First-principles data

Calculations on Hf4IrAs (P4/mcc) with optPBE-vdW yield a DOS within ~0.4 eV of E_F of 0.845 states/eV per atom.
Calculations on neutral Va(Ti) in monoclinic cesium titanium telluride CsTiTe₂ (C2/c, monoclinic) (32-atom host supercell, chemical potentials taken from the elemental phases) with LDA (remark: doubtful: it includes the strain energy of another functional's geometry) yield an E_form of 1.70 eV.